DFT results

optB88-vdW run on tetragonal AgYLaCa(110) surface in P4mm, film thickness 12.8 Å (remark: doubtful: it includes the strain energy of another functional's geometry) finished: surface energy = 0.8 J/m2
HSE06 hybrid DFT run on Ir2CuO6 in P42/mnm, (100) surface, 8.9 Å film (remark: doubtful: it includes the strain energy of another functional's geometry) finished: surface energy = 1.5 J/m2
HSE06 hybrid DFT run on Sc3PtZn3Si2 in P-62m, (10-10) surface, 22.5 Å film (remark: doubtful: it includes the strain energy of another functional's geometry) finished: surface energy = 1.6 J/m2
r²SCAN+D4 run on orthorhombic Ga₃N₂P(110) surface in Cmc2₁, film thickness 10.2 Å finished: surface energy = 1.3 J/m2
DFT (PBEsol) run on tetragonal Pd₂YSi₂(100) surface in I4/mmm, film thickness 10.2 Å finished: surface energy = 1.8 J/m2
r²SCAN+D3(BJ)-ATM run on triclinic ordered TiTa₀.₅Nb₁.₅(001) surface in P1̄, film thickness 13.8 Å finished: surface energy = 2.5 J/m2
DFT (PBEsol) run on monoclinic SnPb₄S₅(100) surface in C2/m, film thickness 12.0 Å finished: surface energy = 0.4 J/m2
PET-MAD-S 1.6 (machine-learned potential) run on Cu6Zn5Al in Cmmm, (010) surface, 12.6 Å film finished: surface energy = 1.3 J/m2
HSE06 hybrid DFT run on orthorhombic TiSc₂O₅(001) surface in Cmcm, film thickness 20.0 Å finished: surface energy = 1.2 J/m2
DFT (PBEsol) run on monoclinic TiZrC(001) surface in C2/m, film thickness 10.8 Å finished: surface energy = 2.5 J/m2
r²SCAN+D3(BJ)-ATM run on orthorhombic Mo₃VNb(001) surface in Cmcm, film thickness 4.4 Å finished: surface energy = 3.1 J/m2
PET-OMat-S (machine-learned potential) run on Cu2Zn3 in Fdd2, (100) surface, 8.7 Å film finished: surface energy = 0.8 J/m2
HSE06 hybrid DFT run on PdAgF4 in C2/m, (100) surface, 3.6 Å film (remark: doubtful: it includes the strain energy of another functional's geometry) finished: surface energy = 0.1 J/m2
DFT (PBEsol) run on CoMnS3 in P21/m, (010) surface, 8.2 Å film (remark: doubtful) finished: surface energy = 0.8 J/m2
PET-OMat-S (machine-learned potential) run on hexagonal Hf₂N₂Se(112̄0) surface in P6₃/mmc, film thickness 7.2 Å finished: surface energy = 1.2 J/m2
DFT (PBEsol) run on Nb2Pt3 in Immm, (001) surface, 21.2 Å film finished: surface energy = 2.7 J/m2